Calculated properties

DFT (r2SCAN) run on Pca2₁ Hf0.5Zr0.5O2 with 3.12% Ca on cation sites, compensated by vacancies on 1.56% of O sites, (111) film at 0% biaxial strain, one quasi-random Zr16Hf15CaO63 cell, uniform polarization reversal through the tetragonal structure (remark: not checked against measurements) finished: polarization reversal barrier = 49.0 meV per formula unit, E_reversed − E_initial (dopants fixed in place) = 16.8 meV per formula unit, ½ΔP on switching, c-axis component = 47.3 μC/cm²
HSE06 on r2SCAN+rVV10 geometries run on wurtzite Al0.75Sc0.25N containing 16.7 at.% lanthanum relative to total cations, (0001) film at +1% biaxial strain, one quasi-random Al28Sc12La8N48 cell, lowest unconstrained path found for polarization reversal in 48 formula units (remark: not checked against measurements) finished: polarization reversal barrier = 22.5 meV per formula unit
DFT (r2SCAN) run on Pca2₁ ZrO2 with 6.25% Nd on cation sites, compensated by vacancies on 1.56% of O sites, stress-free, one quasi-random Zr30Nd2O63 cell, uniform polarization reversal with the polar and spacer layers swapping roles (remark: not checked against measurements) finished: polarization reversal barrier = 33.2 meV per formula unit, E_reversed − E_initial (dopants fixed in place) = 20.8 meV per formula unit, ½ΔP on switching, c-axis component = 43.8 μC/cm²
DFT (LDA) run on wurtzite Al0.75Sc0.25N containing 16.7 at.% gallium relative to total cations, (0001) film at -1% biaxial strain, one quasi-random Al28Sc12Ga8N48 cell, uniform polarization reversal through the layered hexagonal structure (remark: not checked against measurements) finished: polarization reversal barrier = 369.6 meV per formula unit, E_reversed − E_initial (dopants fixed in place) = 4.2 meV per formula unit